formula & space group & method & remark & theoretical band gap [eV] & observed \\
\hline
LaAu$_2$In & Pmmn, No. 59 & r2SCAN meta-GGA & - & 0.0 & - \\
Y$_3$SeBr$_4$Cl$_3$ & P3m1, No. 156 & HSE06 hybrid DFT & - & 4.2 & - \\
Sr$_2$Fe(BO$_3$)$_2$ & C2/m, No. 12 & HSE06 hybrid DFT & - & 3.7 & - \\
Cs$_2$MnSnCl$_6$ & Fm$\bar{3}$m, No. 225 & HSE06 hybrid DFT & - & 3.4 & - \\
BaSeS3 & Pnma & r2SCAN+rVV10 & - & 1.6 & - \\
C$_{14}$H$_{15}$AlBCl$_4$NO$_2$ & P$\bar{1}$, No. 2 & r2SCAN+rVV10 & - & 3.3 & - \\
Tl2SrO2 & R-3m & HSE06 hybrid DFT & - & 2.4 & - \\
ordered Sr$_{0.5}$Ca$_{0.5}$UO$_4$ & R$\bar{3}$m, No. 166 & r2SCAN meta-GGA & - & 2.4 & - \\
SrCa4O5 & C2/m & HSE06 hybrid DFT & - & 5.2 & - \\
C$_{15}$H$_{10}$CsNO$_4$ & P2$_1$, No. 4 & HSE06 hybrid DFT & - & 2.9 & - \\
SrBi2Ta2O9 & Aea2 & HSE06 hybrid DFT & - & 3.7 & SrBi2Ta2O9 (Cmc21): band gap = 3.94 eV (photoconductivity) \\
Rb5InI6 & C2/m & r2SCAN+rVV10 & - & 3.7 & - \\
Ba$_2$ThHfO$_6$ & I4/m, No. 87 & HSE06 hybrid DFT & - & 5.7 & - \\
InVTe$_2$O$_8$ & P2$_1$/c, No. 14 & HSE06 hybrid DFT & - & 4.1 & - \\
NaZn(BH$_4$)$_3$ & P2$_1$/c, No. 14 & HSE06 hybrid DFT & - & 7.1 & - \\
Na3Ca3InP4 & P63mc & HSE06 hybrid DFT & - & 1.7 & - \\
CsKHgF$_6$ & P3m1, No. 156 & HSE06 hybrid DFT & - & 2.5 & - \\
Ni$_6$Ir$_2$Ge & P$\bar{1}$, No. 2 & HSE06 hybrid DFT & - & 0.0 & - \\
SrTiSb2 & R-3m & HSE06 hybrid DFT & - & 0.0 & - \\
CaAc$_2$CoO$_6$ & P2$_1$/c, No. 14 & HSE06 hybrid DFT & - & 3.1 & - \\
K$_2$Nb$_3$Cl$_9$ & C2/m, No. 12 & HSE06 hybrid DFT & - & 1.5 & - \\
C6H4F8N2P4 & P-1 & HSE06 hybrid DFT & - & 5.2 & - \\
Rb$_5$NdO$_4$ & Pmmn, No. 59 & r2SCAN+rVV10 & 4f levels left out & 1.9 & - \\
Rb$_2$Mg$_5$P$_4$ & Cmcm, No. 63 & HSE06 hybrid DFT & - & 2.7 & - \\